Si dangling-bond site backed by three N and substituted with B, near the interface of Si3N4 on the polar orientations of Al0.25Ga0.75N, N-face (000-1) Al0.25Ga0.75N/a-Si3N4 interface 2, 5.1 Å into the Si3N4; HSE (remark: one site in one model; shallow levels aren't counted); stable charge state q for E_F anywhere in the Al0.25Ga0.75N band gap 0.00 e
Al on Si's site near the interface of SiO2 on the polar faces of Al0.25Ga0.75N, 3.7 Å into the amorphous SiO2 from interface 1, the metal face, (0001), of Al0.25Ga0.75N against SiO2, at a site bonded to 4 O; TASK (remark: one site in one model; shallow levels aren't counted); stable charge state q for E_F anywhere in the Al0.25Ga0.75N band gap -1 e